Relaxed structures from a DFT study of As on Ga's site near the interface of Al2O3 on cation-terminated In0.5Ga0.5As(001)

They can include metastable forms and reference structures, such as a clean host or a free molecule. Learned potentials proposed many of the starting structures, and made any amorphous part.

A periodic cell (Al58As49Ga27H2In28O98, charge -1, net moment 1 μB), relaxed in r2SCAN:
262
Lattice="11.849 0 0 0 11.7451 0 0.4268 0.5867 31.418" pbc="T T T"
In 6.541 5.636 0.022
In 0.482 0.106 0.076
Ga 9.104 3.131 0.094
O 7.894 10.598 0.131
Ga 2.685 3.312 0.241
In 11.44 6.61 0.273
In 6.144 0.065 0.456
Ga 2.929 9.169 0.865
Ga 8.988 9.274 0.852
As 4.399 4.746 1.503
As 7.661 1.814 1.651
As 10.272 4.71 1.651
As 7.547 7.475 1.743
As 1.701 1.673 1.823
As 1.562 7.468 1.824
As 10.567 10.77 1.881
As 4.44 10.635 2.008
In 0.066 3.222 3.122
In 5.938 3.278 3.075
Ga 9.033 0.356 3.213
Ga 3.12 6.082 3.184
Ga 8.905 6.082 3.237
In 6.022 8.973 3.292
In 0.107 9.117 3.326
Ga 3.021 0.354 3.399
As 1.71 4.639 4.627
As 7.654 10.549 4.628
As 4.478 1.807 4.712
As 10.329 1.82 4.684
As 7.535 4.647 4.673
As 4.348 7.596 4.715
As 10.319 7.574 4.67
As 1.708 10.554 4.796
In 6.043 0.254 6.143
Ga 8.935 3.213 6.13
In 0.124 6.136 6.12
Ga 8.983 9.076 6.136
In 11.895 0.304 6.174
Ga 3.055 3.222 6.163
In 5.992 6.155 6.166
Ga 3.058 9.085 6.232
As 10.35 4.639 7.548
As 1.681 1.759 7.623
As 7.601 1.764 7.609
As 4.401 4.69 7.633
As 1.675 7.615 7.643
As 7.576 7.657 7.605
As 4.444 10.553 7.648
As 10.293 10.572 7.618
Ga 8.969 6.11 8.952
Ga 3.043 0.277 9.085
Ga 8.865 0.256 9.114
In 5.998 3.213 9.099
In 11.929 3.222 9.108
Ga 3.065 6.163 9.099
In 11.88 9.085 9.082
In 6.116 9.217 9.184
As 10.374 7.434 10.431
As 10.321 1.736 10.545
As 7.64 4.704 10.52
As 4.459 7.635 10.534
As 1.645 10.551 10.547
As 4.421 1.727 10.561
As 1.71 4.689 10.554
As 7.821 10.472 10.683
In 6.146 0.265 11.905
Ga 3.063 3.223 11.984
Ga 9.005 3.247 12.013
In 6.071 6.178 12.018
Ga 3.023 9.049 11.968
In 11.906 0.279 12.05
In 11.956 6.122 12.058
As 9.643 8.431 12.721
As 4.423 10.557 13.306
As 1.662 1.826 13.469
As 7.584 1.863 13.469
As 4.426 4.7 13.461
As 1.66 7.662 13.53
As 10.362 4.655 13.561
As 10.298 10.685 13.664
As 7.604 7.487 13.756
Ga 3.08 0.278 14.727
Ga 3.065 6.159 14.904
In 5.971 9.226 14.902
Ga 8.944 0.474 14.969
In 5.942 3.225 14.989
In 11.771 8.993 15.046
In 11.953 3.233 15.097
Ga 9.001 5.982 15.164
As 1.62 10.702 16.194
As 4.498 1.483 16.319
As 7.481 10.802 16.332
As 4.508 7.598 16.367
As 1.799 4.734 16.473
As 10.383 1.673 16.57
As 7.604 4.493 16.599
As 10.385 7.429 16.706
Ga 2.907 9.077 17.407
Ga 8.773 9.121 17.503
Ga 3.084 2.926 17.615
In 6.41 6.465 17.783
In 0.452 0.489 18.008
Ga 8.87 2.875 18.073
O 1.548 8.009 18.161
In 6.094 0.415 18.271
In 0.501 6.198 18.284
O 7.38 8.181 18.385
O 1.641 2.138 18.581
O 7.87 1.498 18.949
O 4.354 3.339 18.942
H 9.596 3.774 19.111
O 2.82 10.041 19.099
O 8.765 10.17 19.135
O 3.394 6.03 19.51
O 4.356 0.711 19.604
Al 1.374 8.992 19.592
O 5.735 10.248 19.691
O 0.75 4.64 19.759
Al 4.607 4.848 19.779
O 6.092 5.848 19.791
Al 7.232 9.309 19.757
O 11.524 9.349 19.841
O 11.685 11.776 19.951
Al 1.177 2.971 20.061
Al 10.218 10.653 20.125
Al 4.06 10.796 20.145
O 11.826 6.979 20.485
Al 4.399 2.259 20.569
Al 8.042 1.479 20.757
O 11.498 2.514 20.823
O 6.302 2.212 20.909
Al 3.13 6.823 20.993
O 2.299 8.331 20.954
O 9.61 0.503 21.123
O 2.625 2.941 21.085
Al 0.492 5.526 21.244
O 7.232 8.221 21.196
Al 11.04 8.356 21.343
O 4.783 4.037 21.372
Al 6.232 6.725 21.356
O 9.63 9.565 21.428
O 8.594 3.102 21.52
Al 11.461 0.851 21.621
O 3.226 10.629 21.809
Al 10.328 3.293 21.944
Al 6.74 3.699 21.913
O 7.376 11.932 21.926
O 2.159 5.67 21.994
O 4.583 6.939 21.987
O 4.331 1.217 22.174
O 10.992 4.918 22.23
O 1.281 0.931 22.387
Al 3.103 4.086 22.429
O 6.959 5.45 22.36
O 9.927 7.403 22.473
Al 8.527 8.566 22.495
O 0.373 9.062 22.53
Al 2.191 9.258 22.472
Al 6.014 1.101 22.603
Al 9.018 11.495 22.804
Al 2.906 12.118 22.818
O 10.901 11.455 23.037
O 11.043 2.335 23.258
O 6.547 2.707 23.365
Al 10.311 6.035 23.485
O 1.639 3.751 23.605
O 2.914 8.105 23.638
O 4.191 4.753 23.696
O 8.581 9.973 23.675
Al 1.068 2.066 23.789
Al 3.84 6.563 23.797
O 7.637 7.695 23.832
Al 11.84 10.233 23.822
O 8.867 1.169 23.95
Al 7.299 5.997 24.046
O 1.823 10.337 24.079
O 8.981 5.183 24.241
O 6.196 0.464 24.373
O 2.828 1.289 24.361
O 11.784 6.363 24.439
Al 7.361 1.778 24.599
Al 1.214 5.109 24.725
O 5.315 6.814 24.727
Al 10.343 1.677 24.898
Al 8.203 8.942 25.096
Al 2.43 8.982 25.101
O 12.122 1.449 25.234
Al 5.069 4.643 25.239
O 6.828 4.788 25.249
O 11.049 9.556 25.237
O 2.66 5.943 25.25
O 6.379 9.545 25.389
O 9.501 7.567 25.557
Al 8.563 4.141 25.71
Al 11.43 7.768 25.705
O 10.264 3.356 25.787
Al 6.106 11.226 25.849
Al 3.724 1.457 25.883
Al 5.423 8.159 25.89
O 4.658 3.02 25.963
O 7.856 2.52 26.064
O 1.271 8.311 26.216
O 3.755 8.752 26.221
O 9.777 0.496 26.274
O 1.063 4.299 26.306
O 4.6 11.796 26.538
O 8.614 9.701 26.694
Al 10.31 10.504 26.697
Al 0.771 1.042 26.84
O 4.559 5.356 26.899
Al 2.648 5.101 27.016
O 2.425 1.484 27.124
Al 11.448 3.658 27.091
Al 9.401 6.648 27.056
O 11.166 6.559 27.051
O 6.594 7.47 27.078
O 12.127 11.168 27.061
O 6.975 12.048 27.202
O 8.743 5.042 27.255
Al 8.485 1.279 27.369
Al 2.626 8.088 27.6
Al 4.884 3.658 27.735
O 11.575 2.059 27.868
O 1.943 6.445 27.981
Al 7.647 8.837 28.032
Al 5.622 6.329 28.127
O 3.132 3.805 28.205
O 10.841 9.447 28.206
O 4.187 7.55 28.412
O 6.066 9.707 28.43
Al 5.442 12.093 28.353
O 4.941 2.083 28.463
O 8.799 2.664 28.533
O 6.286 4.613 28.477
Al 12.133 6.198 28.45
O 8.882 7.463 28.464
Al 0.388 10.403 28.617
Al 8.03 4.219 28.722
O 11.772 4.487 28.686
O 1.984 9.515 28.689
Al 3.108 1.948 28.76
O 9.265 12.05 28.822
O 3.736 11.894 29.145
Al 10.604 1.387 29.235
Al 5.213 8.561 29.431
Al 10.007 8.473 29.458
O 8.452 9.504 29.512
O 6.213 7.116 29.74
O 11.454 7.183 29.674
O 11.781 11.755 29.721
Al 3.045 10.468 29.767
Al 8.1 11.162 29.793
O 6.54 12.02 29.828
O 1.737 2.12 29.908
Al 0.659 3.528 30.023
O 8.344 4.753 30.43
O 10.911 2.666 30.563
O 4.2 9.375 30.586
H 4.138 3.236 30.682
O 1.514 4.648 31.057
O 10.468 8.81 31.174
O 2.155 10.772 31.248

A periodic cell (Al58As49Ga27H2In28O98), relaxed in r2SCAN:
262
Lattice="11.849 0 0 0 11.7451 0 0.4268 0.5867 31.418" pbc="T T T"
In 6.539 5.623 0.019
In 0.47 0.115 0.053
Ga 9.109 3.132 0.104
O 7.878 10.587 0.128
Ga 2.671 3.308 0.238
In 11.443 6.598 0.272
In 6.14 0.061 0.451
Ga 8.976 9.267 0.844
Ga 2.919 9.172 0.858
As 4.392 4.741 1.51
As 7.658 1.808 1.657
As 10.268 4.711 1.665
As 1.69 1.667 1.824
As 1.558 7.468 1.828
As 7.539 7.464 1.75
As 10.553 10.773 1.871
As 4.435 10.632 2.008
In 0.062 3.219 3.121
In 5.931 3.268 3.071
Ga 9.029 0.353 3.213
Ga 3.117 6.08 3.185
Ga 8.893 6.072 3.245
In 6.005 8.961 3.287
In 0.084 9.114 3.307
Ga 3.018 0.35 3.394
As 1.704 4.635 4.634
As 7.644 10.538 4.625
As 4.473 1.803 4.718
As 10.321 1.823 4.697
As 7.525 4.627 4.69
As 4.338 7.588 4.734
As 10.308 7.57 4.674
As 1.688 10.548 4.781
In 6.042 0.244 6.132
In 0.108 6.125 6.114
Ga 8.961 9.065 6.128
In 11.91 0.319 6.162
Ga 3.052 3.22 6.164
Ga 8.921 3.197 6.154
In 5.982 6.134 6.173
Ga 3.01 9.071 6.218
As 7.594 1.726 7.647
As 1.686 1.761 7.638
As 10.35 4.626 7.569
As 7.593 7.625 7.617
As 4.385 10.572 7.61
As 10.315 10.555 7.599
As 4.387 4.679 7.653
As 1.639 7.603 7.661
Ga 8.99 6.081 8.997
Ga 3.031 0.279 9.108
Ga 9.028 0.306 9.091
In 5.996 3.209 9.113
In 11.925 3.205 9.122
Ga 3.029 6.148 9.109
In 5.953 9.099 9.073
In 11.917 9.148 9.103
As 10.379 7.5 10.504
As 7.583 10.599 10.525
As 4.415 1.733 10.581
As 10.376 1.717 10.612
As 1.648 4.72 10.579
As 7.615 4.7 10.551
As 4.409 7.58 10.574
As 1.637 10.598 10.596
As 8.182 8.285 11.292
Ga 3.005 3.216 11.999
Ga 8.978 3.226 11.999
Ga 2.987 9.044 11.959
In 6.055 0.338 12.103
In 5.992 6.1 12.104
In 11.965 6.148 12.173
In 11.849 11.935 12.212
As 10.113 10.384 13.384
As 4.378 10.517 13.357
As 1.64 1.815 13.486
As 7.669 1.828 13.532
As 4.366 4.631 13.513
As 10.359 4.627 13.562
As 7.641 7.559 13.628
As 1.656 7.713 13.59
Ga 3.071 0.295 14.761
Ga 9.111 0.279 14.872
Ga 3.045 6.158 14.942
In 6.004 9.223 14.913
In 5.981 3.207 15.019
In 11.727 9.138 15.005
In 11.957 3.226 15.13
Ga 9.09 6.063 15.12
As 1.611 10.722 16.215
As 4.513 1.481 16.337
As 7.51 10.821 16.309
As 4.524 7.592 16.364
As 10.387 1.613 16.529
As 7.653 4.566 16.535
As 1.785 4.739 16.502
As 10.427 7.493 16.682
Ga 2.912 9.077 17.4
Ga 8.772 9.137 17.497
Ga 3.094 2.932 17.627
In 6.43 6.473 17.796
In 0.449 0.508 18.03
Ga 8.896 2.851 18.023
O 1.559 8.019 18.16
In 6.11 0.409 18.283
In 0.502 6.218 18.312
O 7.394 8.189 18.391
O 1.65 2.147 18.586
O 7.877 1.516 18.932
O 4.368 3.351 18.939
H 9.63 3.765 19.04
O 2.841 10.047 19.086
O 8.776 10.186 19.126
O 3.407 6.043 19.508
O 4.363 0.721 19.599
Al 1.387 9.012 19.589
O 5.755 10.27 19.678
O 0.763 4.647 19.765
Al 4.615 4.858 19.783
O 6.105 5.852 19.79
Al 7.25 9.321 19.762
O 11.533 9.353 19.834
O 11.699 11.779 19.963
Al 1.187 2.978 20.07
Al 10.227 10.661 20.127
Al 4.071 10.807 20.144
O 11.824 6.977 20.474
Al 4.412 2.266 20.572
Al 8.053 1.491 20.75
O 11.503 2.521 20.815
O 6.313 2.218 20.901
O 2.303 8.339 20.949
Al 3.139 6.833 20.992
O 9.616 0.51 21.118
O 2.638 2.948 21.086
O 7.237 8.23 21.196
Al 0.502 5.532 21.251
Al 11.045 8.36 21.337
O 4.795 4.043 21.371
Al 6.241 6.733 21.359
O 9.632 9.565 21.418
O 8.605 3.114 21.504
Al 11.464 0.865 21.635
O 3.233 10.635 21.801
Al 10.336 3.302 21.94
Al 6.749 3.705 21.909
O 7.384 11.937 21.918
O 2.169 5.68 21.993
O 4.593 6.947 21.985
O 4.343 1.218 22.17
O 11.002 4.924 22.233
O 1.29 0.938 22.386
Al 3.112 4.093 22.433
O 6.97 5.455 22.357
O 9.935 7.408 22.47
Al 8.535 8.57 22.496
O 0.378 9.067 22.523
Al 2.196 9.264 22.471
Al 6.025 1.104 22.604
Al 9.019 11.503 22.805
Al 2.915 12.123 22.815
O 10.901 11.458 23.038
O 11.051 2.328 23.244
O 6.558 2.712 23.36
Al 10.319 6.043 23.487
O 1.645 3.758 23.604
O 2.921 8.111 23.635
O 4.2 4.761 23.694
O 8.586 9.977 23.673
Al 1.083 2.07 23.791
Al 3.846 6.569 23.798
O 7.641 7.698 23.83
Al 11.844 10.235 23.82
O 8.869 1.179 23.949
Al 7.314 5.998 24.044
O 1.828 10.343 24.073
O 8.991 5.185 24.238
O 6.202 0.47 24.372
O 2.836 1.298 24.356
O 11.794 6.37 24.438
Al 7.363 1.787 24.603
Al 1.222 5.115 24.727
O 5.318 6.813 24.735
Al 10.351 1.678 24.891
Al 8.207 8.946 25.096
Al 2.437 8.989 25.099
O 12.129 1.455 25.232
Al 5.077 4.66 25.24
O 6.839 4.792 25.249
O 11.054 9.557 25.236
O 2.67 5.946 25.253
O 6.384 9.548 25.391
O 9.505 7.567 25.554
Al 8.573 4.143 25.706
Al 11.438 7.774 25.704
O 10.271 3.356 25.776
Al 6.105 11.229 25.845
Al 3.727 1.468 25.881
Al 5.428 8.162 25.895
O 4.664 3.031 25.963
O 7.86 2.524 26.075
O 1.279 8.317 26.214
O 3.762 8.761 26.221
O 9.781 0.496 26.268
O 1.07 4.306 26.307
O 4.601 11.804 26.537
O 8.621 9.7 26.696
Al 10.316 10.505 26.698
Al 0.772 1.049 26.841
O 4.569 5.361 26.907
Al 2.655 5.108 27.018
O 11.173 6.566 27.049
O 2.426 1.493 27.122
Al 11.451 3.665 27.084
Al 9.409 6.648 27.054
O 6.601 7.473 27.083
O 12.127 11.174 27.062
O 6.973 12.049 27.2
O 8.763 5.034 27.256
Al 8.489 1.267 27.36
Al 2.629 8.097 27.599
Al 4.893 3.662 27.733
O 11.579 2.07 27.868
O 1.95 6.452 27.984
Al 7.656 8.832 28.033
Al 5.631 6.33 28.129
O 3.139 3.812 28.208
O 10.846 9.449 28.212
Al 5.439 12.102 28.349
Al 12.14 6.204 28.447
O 4.194 7.559 28.411
O 6.082 9.709 28.446
O 4.944 2.09 28.466
O 8.854 2.655 28.541
O 6.306 4.608 28.473
O 8.889 7.457 28.465
Al 12.232 10.418 28.622
Al 8.052 4.21 28.719
O 11.773 4.494 28.683
O 1.982 9.525 28.69
Al 3.11 1.957 28.756
O 9.252 12.037 28.812
O 3.736 11.902 29.145
Al 10.558 1.425 29.217
Al 5.216 8.564 29.435
Al 10.014 8.468 29.459
O 8.459 9.493 29.521
O 6.209 7.11 29.748
O 11.46 7.182 29.678
O 11.759 11.777 29.715
Al 3.045 10.474 29.762
Al 8.088 11.15 29.783
O 6.537 12.028 29.826
O 1.744 2.134 29.915
Al 0.655 3.534 30.017
O 8.347 4.741 30.435
O 10.908 2.678 30.571
O 4.197 9.38 30.588
H 4.142 3.248 30.691
O 1.5 4.652 31.067
O 10.464 8.796 31.185
O 2.149 10.779 31.245

A periodic cell (Al58As49Ga27H2In28O98), relaxed in r2SCAN:
262
Lattice="11.849 0 0 0 11.7451 0 0.4268 0.5867 31.418" pbc="T T T"
In 6.549 5.628 0.016
In 0.484 0.105 0.062
Ga 9.116 3.132 0.096
O 7.908 10.596 0.129
Ga 2.686 3.305 0.236
In 11.453 6.605 0.27
In 6.16 0.062 0.453
Ga 2.935 9.166 0.86
Ga 9.003 9.274 0.85
As 4.414 4.736 1.509
As 7.679 1.809 1.654
As 10.288 4.707 1.656
As 7.566 7.464 1.743
As 1.713 1.662 1.822
As 1.578 7.46 1.827
As 10.582 10.77 1.887
As 4.456 10.625 2.001
In 0.085 3.216 3.117
In 5.958 3.269 3.074
Ga 9.055 0.362 3.217
Ga 3.143 6.078 3.185
Ga 8.923 6.075 3.24
In 6.034 8.96 3.28
In 0.12 9.107 3.321
Ga 3.045 0.346 3.389
As 1.732 4.629 4.625
As 7.672 10.54 4.616
As 4.501 1.796 4.714
As 10.348 1.827 4.703
As 7.56 4.627 4.685
As 4.376 7.587 4.729
As 10.332 7.571 4.679
As 1.737 10.54 4.788
In 6.074 0.24 6.127
In 0.143 6.121 6.11
Ga 8.99 9.083 6.133
In 0.084 0.298 6.15
Ga 3.083 3.217 6.154
Ga 8.966 3.221 6.165
In 6.029 6.143 6.167
Ga 3.073 9.075 6.233
As 1.714 1.744 7.613
As 7.629 1.726 7.634
As 4.435 4.673 7.633
As 10.371 4.665 7.588
As 1.693 7.597 7.638
As 7.658 7.602 7.617
As 10.385 10.517 7.606
As 4.476 10.55 7.651
Ga 9.067 0.283 9.04
Ga 3.054 0.262 9.079
In 6.04 3.217 9.104
In 11.963 3.215 9.08
Ga 3.061 6.13 9.076
Ga 9.129 6.193 9.088
In 11.855 8.944 9.139
In 6.038 9.02 9.103
As 4.37 1.791 10.54
As 7.667 4.722 10.516
As 1.645 10.521 10.498
As 7.604 10.626 10.507
As 10.347 1.762 10.563
As 1.665 4.728 10.553
As 4.406 7.59 10.572
As 10.171 7.708 10.67
In 11.861 6.221 11.945
In 11.953 0.277 11.988
In 6.004 0.38 11.999
Ga 3.015 3.272 11.989
Ga 8.979 3.264 12.022
In 6.067 6.156 12.012
Ga 2.991 9.074 11.976
As 8.132 9.877 12.828
As 4.396 10.53 13.354
As 1.644 1.83 13.47
As 7.634 1.832 13.499
As 4.428 4.691 13.477
As 10.399 4.665 13.522
As 1.641 7.626 13.502
As 7.632 7.564 13.645
As 10.348 10.584 13.587
Ga 3.061 0.289 14.732
Ga 3.042 6.145 14.909
Ga 9.029 0.411 14.992
In 5.957 3.207 15
In 5.93 9.158 14.964
In 11.948 3.248 15.094
Ga 9.085 6.035 15.088
In 11.816 8.925 15.074
As 1.567 10.725 16.18
As 4.491 1.477 16.325
As 7.463 10.805 16.323
As 4.448 7.571 16.415
As 7.629 4.569 16.52
As 1.788 4.727 16.481
As 10.392 1.691 16.577
As 10.374 7.438 16.719
Ga 2.867 9.095 17.405
Ga 8.753 9.141 17.506
Ga 3.081 2.922 17.625
In 6.407 6.472 17.792
In 0.434 0.498 18.036
Ga 8.86 2.898 18.052
O 1.509 8.031 18.152
In 6.09 0.418 18.29
In 0.526 6.194 18.313
O 7.37 8.191 18.387
O 1.635 2.138 18.586
O 7.864 1.528 18.933
O 4.352 3.347 18.938
H 9.567 3.819 19.08
O 2.794 10.062 19.083
O 8.751 10.184 19.135
O 3.371 6.032 19.51
O 4.343 0.72 19.596
Al 1.352 9.004 19.596
O 5.724 10.261 19.677
O 0.744 4.636 19.77
Al 4.59 4.854 19.783
O 6.079 5.851 19.785
Al 7.222 9.318 19.765
O 11.499 9.348 19.832
O 11.685 11.771 19.967
Al 1.172 2.967 20.072
Al 10.205 10.66 20.135
Al 4.043 10.805 20.14
O 11.825 6.978 20.477
Al 4.397 2.262 20.575
Al 8.037 1.488 20.754
O 11.484 2.515 20.813
O 6.297 2.215 20.901
O 2.294 8.34 20.941
Al 3.119 6.828 20.997
O 9.601 0.506 21.118
O 2.623 2.943 21.086
O 7.219 8.225 21.196
Al 0.485 5.527 21.255
Al 11.026 8.355 21.339
O 4.777 4.039 21.37
Al 6.224 6.726 21.358
O 9.614 9.564 21.425
O 8.589 3.108 21.51
Al 11.45 0.862 21.641
O 3.216 10.631 21.797
Al 10.32 3.297 21.943
Al 6.734 3.7 21.913
O 7.368 11.931 21.915
O 2.151 5.673 21.996
O 4.576 6.937 21.982
O 4.329 1.211 22.169
O 10.984 4.92 22.234
O 1.279 0.935 22.386
Al 3.097 4.089 22.434
O 6.952 5.45 22.357
O 9.92 7.402 22.466
Al 8.518 8.566 22.498
O 0.366 9.064 22.517
Al 2.185 9.258 22.469
Al 6.01 1.095 22.608
Al 9.006 11.495 22.806
Al 2.901 12.115 22.817
O 10.89 11.451 23.035
O 11.04 2.32 23.242
O 6.542 2.704 23.361
Al 10.302 6.041 23.492
O 1.633 3.753 23.604
O 2.91 8.104 23.631
O 4.189 4.751 23.696
O 8.573 9.973 23.676
Al 1.074 2.065 23.793
Al 3.836 6.562 23.804
O 7.634 7.693 23.831
Al 11.834 10.23 23.818
O 8.859 1.174 23.945
Al 7.287 5.997 24.049
O 1.819 10.336 24.069
O 8.973 5.182 24.238
O 6.194 0.461 24.372
O 2.826 1.289 24.358
O 11.782 6.365 24.435
Al 7.353 1.78 24.603
Al 1.211 5.112 24.727
O 5.319 6.814 24.723
Al 10.34 1.673 24.894
Al 8.201 8.94 25.099
Al 2.429 8.982 25.097
O 12.119 1.448 25.231
Al 5.068 4.631 25.239
O 6.825 4.781 25.247
O 2.66 5.944 25.249
O 11.047 9.552 25.234
O 6.381 9.542 25.39
O 9.501 7.561 25.552
Al 8.563 4.139 25.706
Al 11.431 7.768 25.705
O 10.265 3.354 25.776
Al 6.103 11.222 25.848
Al 3.722 1.451 25.883
Al 5.425 8.156 25.892
O 4.659 3.011 25.963
O 7.856 2.518 26.069
O 1.272 8.311 26.213
O 3.756 8.75 26.214
O 9.774 0.492 26.265
O 1.064 4.299 26.305
O 4.597 11.79 26.537
O 8.616 9.695 26.696
Al 10.31 10.501 26.698
Al 0.767 1.041 26.839
O 4.562 5.348 26.897
Al 2.65 5.098 27.018
O 11.168 6.557 27.048
O 2.422 1.48 27.123
Al 11.446 3.658 27.086
Al 9.403 6.643 27.054
O 6.599 7.464 27.077
O 12.122 11.167 27.06
O 6.973 12.045 27.199
O 8.751 5.033 27.253
Al 8.487 1.268 27.364
Al 2.627 8.087 27.596
Al 4.888 3.651 27.735
O 11.575 2.061 27.865
O 1.946 6.444 27.98
Al 7.652 8.828 28.034
Al 5.627 6.322 28.123
O 3.134 3.8 28.205
O 10.844 9.441 28.207
Al 12.135 6.196 28.447
O 4.192 7.548 28.403
O 6.074 9.702 28.434
Al 5.443 12.088 28.354
O 4.943 2.078 28.465
O 8.828 2.653 28.537
O 6.296 4.603 28.472
O 8.886 7.455 28.465
Al 12.234 10.405 28.618
Al 8.041 4.208 28.72
O 11.775 4.485 28.684
O 1.982 9.514 28.687
Al 3.11 1.942 28.757
O 9.264 12.035 28.81
O 3.738 11.889 29.145
Al 10.583 1.402 29.225
Al 5.215 8.555 29.428
Al 10.013 8.465 29.459
O 8.455 9.491 29.521
O 6.212 7.106 29.74
O 11.455 7.175 29.677
O 11.773 11.762 29.718
Al 3.045 10.462 29.763
Al 8.104 11.15 29.789
O 6.546 12.015 29.829
O 1.745 2.121 29.913
Al 0.662 3.527 30.018
O 8.351 4.743 30.431
O 10.915 2.668 30.566
O 4.2 9.368 30.583
H 4.151 3.247 30.681
O 1.514 4.644 31.062
O 10.482 8.809 31.176
O 2.157 10.768 31.247
